Computed values

When LuYCo4 (F-43m, no. 216) is calculated with PBE, the average DOS within approximately ±0.2 eV of the Fermi level is 1.107 states/eV per atom, the degree of spin polarisation around EF is -66.21 % and the highest spin moment of any atom is 1.118 μB.